Calculated properties

GGA-PBEsol predicts that MnFeNi6 (P4/mmm) has a mass density of 8.966 g/cc, an average nearest-neighbor distance of 2.461 angstrom, a cell length a of 3.499 angstrom, a cell parameter along the c axis of 7.003 angstrom and a mean distance between the iron site and the 12 closest atoms of 2.462 angstrom.
GGA-PBEsol predicts that cubic Ti2C (+1.6% biaxial strain in the (110) plane) has a mass density of 4.478 g/cc, an average nearest-neighbor distance of 2.095 angstrom, a shortest C nearest-neighbour distance of 2.090 angstrom, a distance from C to its farthest first-shell neighbor of 2.107 angstrom and an out-of-plane strain ε_⊥ for the (110) orientation of -0.848 %.